Calculated properties

When Li2AgIrCl8 (P-1) is calculated with r²SCAN, the formation energy from the elements is -1.1 eV per atom.